Computed values

Crystal & Symmetry & Functional & Interband ε2 averaged over 800–2500 nm \\
\hline
CePa8 & I4/mmm & DFT-r2SCAN & 59 \\
HfTiNi2Cu2Al2 & P-4m2 & DFT-r2SCAN & 35 \\
EuZn2Ge2 & I4/mmm & DFT-r2SCAN & 22 \\
Y2SiTe & R-3m & r²SCAN+rVV10 & 13 \\
IrPd4In5 & P4/mmm & DFT-r2SCAN & 17 \\
Cu4Au3Ge & P4/mmm & DFT-r2SCAN & 53 \\
La4Rh3Au & Pmm2 & DFT-r2SCAN & 28 \\
La3Ir2Pd2Si4 & Immm & DFT-r2SCAN & 27 \\
Pd3Cu4Au & P4/mmm & DFT-r2SCAN & 33 \\
NbRh2Cu & P4/mmm & DFT-r2SCAN & 27 \\
Rh2Ir9Pt & P4/mmm & DFT-r2SCAN & 58 \\
LaRu2SbN & Cmcm & DFT-r2SCAN & 27 \\
Ca2La2Co & P4/mmm & DFT-r2SCAN & 34 \\
La4RuCu & C2/c & DFT-r2SCAN & 37 \\
Ag3Zn2 & Fdd2 & DFT-r2SCAN & 34 \\
Ta3InC2 & P63/mmc & DFT-r2SCAN & 33 \\